* AgInSe₂ (Imma): MS1 density of states within about 0.4 eV of the Fermi energy 0.257 states/eV per atom
* IrNi₃Ag₆Al₂ (P3m1): r²SCAN density of states within about 0.4 eV of the Fermi energy 0.562 states/eV per atom
* Ru₅Rh (C2/m), +2.4% equibiaxial strain in (001), other strain components zero: r2SCAN+rVV10 density of states within about 0.4 eV of the Fermi energy 0.935 states/eV per atom
* TaNbWMo (P4mm): LDA density of states within about 0.4 eV of the Fermi energy 0.735 states/eV per atom